Pca2₁ HfO<sub>2</sub> with 6.25% Y on cation sites, compensated by vacancies on 1.56% of O sites, film constrained in plane to the (111) net of the polar phase, biaxially strained by 0%, own lowest-energy orientation, alloy modeled by one Hf<sub>30</sub>Y<sub>2</sub>O<sub>63</sub> SQS
functional: r2SCAN+rVV10
effective coordination number of Y: 6.4
mean bond length of Y: 2.255 Å
effective coordination number of Hf: 6.7
mean bond length of Hf: 2.130 Å
effective coordination number of O: 3.4
mean bond length of O: 2.133 Å